## Sb2Te3, two-dimensional crystal
AM05 results
ionization potential: 4.91 eV

## chalcopyrite CdSnAs2, (110) facet, 4.3 Å slab
PBEsol+D3(BJ) results
theoretical E_g: 1.07 eV
experiment: bulk CdSnAs2 (chalcopyrite, I-42d): band gap = 0.26 eV (0 K)

## B2 RhAl (Pm-3m), (110) surface, 8.5 Å film
GGA-PBEsol results
average DOS within approximately ±0.2 eV of the Fermi level: 0.417 states/eV per atom

## PdNi4 (C2/m)
SevenNet-0 (machine-learned potential) results
cell volume per atom: 11.8 A^3/atom

## PtNiGeSi (P21/m, No. 11), (010) facet, 3.5 Å slab
r2SCAN+rVV10 results
remark: doubtful
electron work function: 4.74 eV

## α-Ga2O3, (0001) facet, 9.0 Å slab
GGA-PBE results
remark: doubtful: it includes the strain energy of another functional's geometry
surface formation energy: 1.55 J m-2

## Bi3SbTe6 (Pm, No. 6), two-dimensional crystal, 1 ML
DFT-LDA results
remark: doubtful: it includes the strain energy of another functional's geometry
enthalpy of formation: -0.12 eV/atom

## Si2N2O (Cmc21, No. 36), (010) facet, 8.3 Å slab
PBEsol+D3(BJ) results
ionization potential: 6.56 eV

## ordered Hf0.5Zr0.5SSe (C2/m, No. 12), two-dimensional crystal, 1 ML
HSE06@PBE results
electron affinity: 4.89 eV

## Ra (Im-3m, No. 229), (110) facet, 10.7 Å slab
r2SCAN meta-GGA results
electron work function: 2.30 eV

## cadmium zinc oxide CdZn5O6 (P3m1, No. 156), Ag_Zn defect (site 2 of 5), substituted fraction x = 1/20
GGA-PBEsol results
substitutional energy: 3.80 eV

## ThCr2Si2-type SrCo2P2, (101) facet, 3.5 Å slab
DFT-LDA results
largest atomic spin magnetic moment: 0.558 μ_B

## indium gallium zinc oxide InGaZnO4 (R3m, No. 160), Hg_Ga defect, substituted fraction x = 1/4
r2SCAN+rVV10 results
net spin magnetization integrated over the cell: 0.997 μ_B
largest atomic spin magnetic moment: 0.241 μ_B

## indium gallium aluminum arsenide InGaAlAs3 (Cm, No. 8), (010) facet, 6.2 Å slab
PET-OMat-S (machine-learned potential) results
surface formation energy: 0.58 J m-2

## iridium palladium germanide IrPdGe (P4/nmm, No. 129)
PET-MAD-S 1.6 (machine-learned potential) results
elastic stiffness coefficient c44: 24.79 GPa
polycrystalline Poisson's ratio ν (Hill average): 0.377
aggregate compressional wave velocity V_P: 4.187 km/s
polycrystalline transverse sound velocity: 1.858 km/s
Θ_D (elastic): 249.3 K

## NaCdSb (Pnma), neutral Na vacancy, 24-atom cell, from the pure elements
vdW-DF-C09 results
remark: doubtful: it includes the strain energy of another functional's geometry
defect formation enthalpy ΔH_f: 1.63 eV

## WO2F2 (Pmc21, No. 26)
rev-vdW-DF2 results
remark: doubtful
theoretical E_g: 2.12 eV

## Zr4InGa (P-6m2)
DFT-LDA results
average DOS within approximately ±0.4 eV of the Fermi level: 0.904 states/eV per atom

## TaSiC2 (R3m, No. 160), (11-20) facet, 8.0 Å slab
GGA-PBE results
average DOS within approximately ±0.2 eV of the Fermi level: 0.225 states/eV per atom

## Ga5PAs4 (Cm), neutral As vacancy (site 1 of 4), 30-atom cell
GGA-PBEsol results
remark: doubtful
net spin magnetization integrated over the cell: 0.500 μ_B
largest atomic spin magnetic moment: 0.058 μ_B

## ordered Sn0.5Si1.5GeN4 (Pm, No. 6)
GGA-PBEsol results
remark: doubtful
reciprocal of the direction-averaged inverse hole effective mass: 2.010 m0

## ordered Ba0.5Sr0.5TiO3 (R3m, No. 160), Fe_Ti defect (site 1 of 2), substituted fraction x = 1/6
GGA-PBEsol results
unit cell dimension a: 5.540 Å
cell parameter along the c axis: 13.58 Å
average distance from the impurity site to the 6 nearest atoms: 1.908 Å
ΔV/V (per-atom volumes): -2.572 %

## Ag2As2S3Se3 (Cm)
GGA-PBE results
enthalpy of formation: 0.01 eV/atom

## ordered In0.5Ga0.5Se (R3m, No. 160), two-dimensional crystal, 1 ML
PET-OMat-S+D3(BJ) (machine-learned potential) results
enthalpy of formation: -0.44 eV/atom

## zincblende ZnO, N_O defect, dopant: N, 6.25%
r2SCAN meta-GGA results
unit cell dimension a: 4.561 Å
average distance from the impurity site to the 4 nearest atoms: 1.929 Å
ΔV/V (per-atom volumes): -0.204 %

## Ta3Cu intermetallic (Pm-3m, No. 221), (111) facet, 4.6 Å slab
GGA-PBE results
remark: doubtful: it includes the strain energy of another functional's geometry
surface formation energy: 2.29 J m-2

## ordered Mg0.5Cd0.5Se (R3m, No. 160), (11-20) facet, 4.3 Å slab
WC results
ionization potential: 6.09 eV

## ordered In0.2Al0.8Sb (R3m, No. 160), (11-20) facet, 6.7 Å slab
PET-OMat-S (machine-learned potential) results
surface formation energy: 0.49 J m-2

## ordered K2Se2.5S0.5 (Cm, No. 8)
GGA-PBEsol results
D_calc: 3.337 g/cc
average distance from each atom to its closest neighbor: 2.690 Å
unit cell dimension a: 10.51 Å
b: 7.428 Å
cell parameter along the c axis: 7.433 Å
lattice angle β of the conventional cell: 90.66 deg

## yttrium scandium indium nitride YSc2InN4 (Pmm2, No. 25), neutral In_i defect, 32 atoms/cell
GGA-PBE results
maximum atomic displacement in the host lattice: 1.452 Å

## potassium yttrium sulfide KYS2 (R-3m, No. 166)
GGA-PBE results
enthalpy of formation: -1.90 eV/atom

## ordered Al0.5In0.5P0.25As0.75 (Amm2, No. 38)
GGA-PBEsol results
bulk modulus B_0: 67 GPa